the (110) Tl2TiO3 surface (P21/m) was studied in r2SCAN meta-GGA, where its ionization energy equals 4.7 eV.
Ba12Sr5PtU6O36 (P-1) was studied in HSE06 hybrid DFT, where its average volume per atom equals 17 Å^3/atom.
Within r2SCAN meta-GGA, YHf2Re6 (Cmcm) is found to have an average volume per atom of 18 Å^3/atom.
Within the study of a defect in HSE06 (with r2SCAN's lattice and size correction), N_O in ordered Mg0.8Zn0.2O (I4/m) is found to have an EC − ED (HSE06) of 4.34 eV, an acceptor transition level of the defect above the valence band maximum (HSE06) of 1.73 eV and a HSE06 ionization energy of the deepest defect level, measured from the nearer band edge of 1.73 eV.